{"formula": "bilayer of WSSe (S-W-Se from the bottom) on MoSSe (Se-Mo-S from the bottom) sliding from AbA BcB to AbA CaC stacking", "case": "site order bottom to top, uppercase = anion, coherently strained layers", "xc": "LDA", "remark": "not checked against measurements", "peak interfacial shear stress for layers sliding out of the AbA CaC configuration [MPa]": 665}